Simulation summary

formula; case; theory; remark; difference of the Ga 2p binding energy from that of gaseous GaCl3 (the solid's counted from the valence band maximum of β-Ga2O3, and the gas's from the vacuum level) [eV]
a-Al2O3 on (-201)-oriented β-Ga2O3; mean line of the regular Ga atoms inside the β-Ga2O3 in a stack; PBEsol ΔSCF on HSE06 geometries; "one small model of the interface; the glass has partly ordered"; -10.38